Computed values

We ran rVV10 on CoNi3F4Br4 in Cm (remark: not the ground state) and found that its computed Eg is 0.68 eV.

We ran hybrid DFT (HSE06) on ordered Al0.5Ga0.5N in R3m (+1.6% (0001) biaxial strain) and found that its computed Eg is 3.76 eV.

We ran DFT-PBEsol on B19 TiPd (+1.2% (100) biaxial strain) and found that its computed Eg is 0.00 eV.

When NaLaHgBr6 in P312 (at 1 GPa) is calculated with HSEsol, the computed Eg is 3.14 eV.

When WCr2 in Fmmm is calculated with HSEsol+SOC, the computed Eg is 0.00 eV.

We ran hybrid DFT (HSE06) on ordered MgSi0.25Ge0.75N2 in P1 and found that its computed Eg is 4.59 eV.

We ran DD-r²SCANH+SOC on ordered BeCd0.5Zn0.5S2 in P3m1 and found that its computed Eg is 3.58 eV.

We ran hybrid DFT (HSE06) on Ni3Sb in P63/mmc and found that its computed Eg is 0.00 eV.

When Ba2MgInZn2Ga4 in C222 is calculated with r²SCAN+D3(BJ), the computed Eg is 0.00 eV.

When cobalt triantimonide skutterudite (pressurized to 0.5 GPa) is calculated with DD-RSH-CAM (remark: doubtful: the k-points may have missed a band edge, or a crossing of bands), the computed Eg is 0.83 eV. In experiments on CoSb3 (Im-3), the band gap is 0.04 eV (from Shubnikov-de Haas data, p-type).

We ran BLYP on SrGa3Si in I4mm and found that its computed Eg is 0.00 eV.

When Rh3Mg2In in P-3m1 is calculated with DFT-PBEsol, the computed Eg is 0.00 eV.